formula & system & functional & remark & result \\
\hline
a-InGaZnO (In:Ga:Zn = 1:1:2) & O atom (neighbours Ga at 1.83 Å (which has 4 O), Zn at 1.92 Å (4 O), Zn at 1.95 Å (4 O)), sample 4, generated by quenching, no defect introduced, smeared by 1 eV, energy axis anchored to the peak position measured for ZnO & LAK with a full core hole on r²SCAN geometries & such values missed their lab check; a learned potential made the glass & E$_{onset}$ (O K-edge, σ = 0.25 Mb) 532.09 eV; centre of gravity of the oxygen K-edge X-ray absorption spectrum over 528–548 eV 538.38 eV; X-ray energy at which the O K-edge absorption has its only peak 535.0 eV \\
H$_{2}$O on the pristine SrO-terminated (001) surface of tetragonal SrTiO$_{3}$ & molecularly adsorbed at 0.83 per nm² & rev-vdW-DF2//r²SCAN+rVV10 & the real surface's reconstruction is left out; at best metastable, as a reacted form is lower in r2SCAN+rVV10 & adsorption energy, defined as E(adsorbate/surface) − E(surface) − E(free adsorbate) -1.00 eV \\
bare Cu(111) & ordered monolayer of the phosphonic acid C18H39O3P (R-PO(OH)2 → RPO3H* + ½ H2, R = octadecyl), 5.21 molecules per nm², 2 per cell & rev-vdW-DF2 & this kind of calculation missed its lab check & height of the monolayer's topmost atom above that of the uncoated surface, excluding hydrogen atoms 23.1 Å \\
alpha-quartz silica & C$_{\mathrm{O}}$-C$_{\mathrm{Si}}$ pair, charge +2, C1 symmetry, local vibrational mode: the 2nd highest of 4, mainly a stretch of O-C & r2SCAN & its lab check passed, but had no case like this & ¹²C→¹³C isotope shift of the harmonic frequency with both defect C atoms substituted -34.8 cm^-1; ¹⁶O → ¹⁸O isotope shift of the harmonic frequency for an O atom 1.25 Å from the defect C atom -33.9 cm^-1 \\
4H-silicon carbide & Na$_{\mathrm{C}}$, Wyckoff 2b site, 4-fold coordinated by Si, mean neighbour distance 1.88 Å & r2SCAN & the spin is unsure & number of unpaired electrons in the +3 charge state 0.0; number of unpaired electrons in the +2 charge state 1; number of unpaired electrons in the 0 charge state 1; number of unpaired electrons in the -1 charge state 0.0 \\
gaseous MnO2Cl & name: chlorodioxomanganese & ωB97M-V//ωB97X-D3(BJ) & not checked against measurements; a ground state's spin is unsure; spin-contaminated & first VDE of the corresponding monoanion 3.96 eV \\
gaseous GeMe3(NHtBu) & name: (tert-butylamino)trimethylgermane & PBE0-D3(BJ)//ωB97X-D3(BJ) & not checked against measurements & IP_vert 7.84 eV; first adiabatic ionization energy 7.34 eV \\
gas-phase dissociation TaF5(NHMe2)⁺ (in loosely held pieces) → TaF5⁺ + HNMe2 & - & ωB97M-V//ωB97X-D3(BJ) & not checked against measurements & dissociation energy D_0 5.63 eV \\